Task: estimate the DFT (LDA) result for gamma-GaSe (R3m).
Answer: hole conductivity effective mass (directional harmonic mean) 0.210 m₀
When GaSe (phase not stated) is measured, the hole mass is 0.5 m_e (density-of-states, approximate value, p-type, Hall constant).

Task: estimate the DFT-PBE result for InGaAl2O6 (Cm).
Answer: hole conductivity effective mass (directional harmonic mean) 2.901 m₀ and GaAlO3–InAlO3 mixing energy (Cm endmembers as reference) -31.88 meV atom⁻¹

Task: estimate the DFT (LDA) result for MnP2GeSe6 (C2).
Answer: hole conductivity effective mass (directional harmonic mean) 0.671 m₀ and largest local magnetic moment (spin contribution) 4.232 μB

Task: estimate the DFT-r2SCAN result for KNa2TaNb2O9 (Pm) (remark: doubtful).
Answer: hole conductivity effective mass (directional harmonic mean) 1.568 m₀